First-principles data

FeRuSrB2 [I-4m2, No. 119] by r²SCAN => lowest optical-branch frequency at the BZ center (negative for an imaginary mode) 94.47 cm^-1
Ga5N3As2 [R3m] by GGA-PBEsol => lowest optical-branch frequency at the BZ center (negative for an imaginary mode) 43.27 cm^-1